First-principles data

When CsCuSe (Cmcm) is calculated with WC, the cell volume per atom is 40 A^3/atom.

We ran PET-OMAD-S (machine-learned potential) on Li2GeMoN4 (I-4) and found that its lowest optical phonon frequency at Γ (imaginary shown as negative) is 240.2 1/cm.